{"compound": "ordered Mg0.375Zn0.625Se", "space_group": "Pm", "method": "MACE-MPA-0 (machine-learned potential)", "average volume per atom [Å^3/atom]": 25.1}